{"compound": "Ti3VMo2Ru2N4", "space_group": "C2", "method": "TPSS", "remark": "doubtful: it includes the strain energy of another functional's geometry", "mixing energy relative to Ti2MoRuN2 and V2MoRuN2 in the Imm2 structure [meV per atom]": 5.937}
{"compound": "TiV3Mo2Ru2N4", "space_group": "C2", "method": "DFT (LDA)", "remark": "doubtful: it includes the strain energy of another functional's geometry", "mixing energy relative to Ti2MoRuN2 and V2MoRuN2 in the Imm2 structure [meV per atom]": 5.573}